Calculated properties

When ThNiIn (space group P-62m) is calculated with DFT-r2SCAN, the reflectivity at 450 nm is 55 %, the reflectivity at 550 nm is 58 %, the reflectivity at 633 nm is 60 % and the reflectivity at 650 nm is 59 %.

We ran DFT-r2SCAN on Ca3Pt2Ag (space group P4/mmm) and found that its reflectivity at 450 nm is 57 %, its reflectivity at 550 nm is 71 %, its reflectivity at 633 nm is 76 % and its reflectivity at 650 nm is 77 %.

We ran DFT-r2SCAN on La3Rh2Ir (space group C2/m) and found that its reflectivity at 450 nm is 49 %, its reflectivity at 550 nm is 47 %, its reflectivity at 633 nm is 43 % and its reflectivity at 650 nm is 44 %.

We ran DFT-r2SCAN on Ni2Si (dinickel silicide) (space group Pmmn) and found that its reflectivity at 450 nm is 46 %, its reflectivity at 550 nm is 55 %, its reflectivity at 633 nm is 56 % and its reflectivity at 650 nm is 57 %.

When Zr2Pd2CuAuIn2 (space group P-4m2) is calculated with DFT-r2SCAN, the reflectivity at 450 nm is 38 %, the reflectivity at 550 nm is 38 %, the reflectivity at 633 nm is 45 % and the reflectivity at 650 nm is 48 %.

When HfNi4Zn (space group F-43m) is calculated with DFT-r2SCAN, the reflectivity at 450 nm is 50 %, the reflectivity at 550 nm is 53 %, the reflectivity at 633 nm is 61 % and the reflectivity at 650 nm is 63 %.

We ran DFT-r2SCAN on YSc2Pd2 (space group P4/mbm) and found that its reflectivity at 450 nm is 42 %, its reflectivity at 550 nm is 50 %, its reflectivity at 633 nm is 54 % and its reflectivity at 650 nm is 56 %.

We ran r2SCAN+rVV10 on Ba2SrAlO (space group P4/mmm) and found that its reflectivity at 450 nm is 37 %, its reflectivity at 550 nm is 40 %, its reflectivity at 633 nm is 39 % and its reflectivity at 650 nm is 40 %.

When La2AuZn2 (space group C2/m) is calculated with DFT-r2SCAN, the reflectivity at 450 nm is 53 %, the reflectivity at 550 nm is 60 %, the reflectivity at 633 nm is 63 % and the reflectivity at 650 nm is 64 %.

We ran DFT-r2SCAN on ScZrFeNi (space group P4mm) and found that its reflectivity at 450 nm is 47 %, its reflectivity at 550 nm is 47 %, its reflectivity at 633 nm is 51 % and its reflectivity at 650 nm is 52 %.

We ran DFT-r2SCAN on Ca2PtAg (space group Fm-3m) and found that its reflectivity at 450 nm is 43 %, its reflectivity at 550 nm is 65 %, its reflectivity at 633 nm is 68 % and its reflectivity at 650 nm is 68 %.

We ran DFT-r2SCAN on Au2CuGa (space group Amm2) and found that its reflectivity at 450 nm is 58 %, its reflectivity at 550 nm is 69 %, its reflectivity at 633 nm is 73 % and its reflectivity at 650 nm is 74 %.

We ran DFT-r2SCAN on Hf4Ni3Cu (space group Pmm2) and found that its reflectivity at 450 nm is 48 %, its reflectivity at 550 nm is 52 %, its reflectivity at 633 nm is 52 % and its reflectivity at 650 nm is 53 %.

We ran DFT-r2SCAN on Ba2ZnGa3Sn4 (space group P-4m2) and found that its reflectivity at 450 nm is 61 %, its reflectivity at 550 nm is 62 %, its reflectivity at 633 nm is 58 % and its reflectivity at 650 nm is 58 %.

When Ba2Ag2In (space group P4/mbm) is calculated with DFT-r2SCAN, the reflectivity at 450 nm is 44 %, the reflectivity at 550 nm is 47 %, the reflectivity at 633 nm is 56 % and the reflectivity at 650 nm is 57 %.

We ran DFT-r2SCAN on Ta4Mo3Pt (space group Pmmm) and found that its reflectivity at 450 nm is 54 %, its reflectivity at 550 nm is 64 %, its reflectivity at 633 nm is 64 % and its reflectivity at 650 nm is 64 %.

When Ag4In2Ga (space group P3m1) is calculated with DFT-r2SCAN, the reflectivity at 450 nm is 78 %, the reflectivity at 550 nm is 76 %, the reflectivity at 633 nm is 78 % and the reflectivity at 650 nm is 78 %.

When Sc2Zr2Rh3 (space group R-3m) is calculated with DFT-r2SCAN, the reflectivity at 450 nm is 38 %, the reflectivity at 550 nm is 48 %, the reflectivity at 633 nm is 51 % and the reflectivity at 650 nm is 51 %.

When YSc2SnN (space group P4/mmm) is calculated with DFT-r2SCAN, the reflectivity at 450 nm is 39 %, the reflectivity at 550 nm is 32 %, the reflectivity at 633 nm is 38 % and the reflectivity at 650 nm is 42 %.

When ScNiRhSn (space group F-43m) is calculated with DFT-r2SCAN, the reflectivity at 450 nm is 45 %, the reflectivity at 550 nm is 45 %, the reflectivity at 633 nm is 43 % and the reflectivity at 650 nm is 43 %.

When Ca3Au9Sb2 (space group Immm) is calculated with DFT-r2SCAN, the reflectivity at 450 nm is 57 %, the reflectivity at 550 nm is 65 %, the reflectivity at 633 nm is 65 % and the reflectivity at 650 nm is 64 %.

When SrPtAuBi2 (space group P21/m) is calculated with r2SCAN+rVV10, the reflectivity at 450 nm is 47 %, the reflectivity at 550 nm is 51 %, the reflectivity at 633 nm is 50 % and the reflectivity at 650 nm is 49 %.

We ran DFT-r2SCAN on CaNi2Si (space group Pmmn) and found that its reflectivity at 450 nm is 47 %, its reflectivity at 550 nm is 56 %, its reflectivity at 633 nm is 58 % and its reflectivity at 650 nm is 59 %.

We ran DFT-r2SCAN on Mg2In9Sn (space group P4/mmm) and found that its reflectivity at 450 nm is 91 %, its reflectivity at 550 nm is 91 %, its reflectivity at 633 nm is 91 % and its reflectivity at 650 nm is 90 %.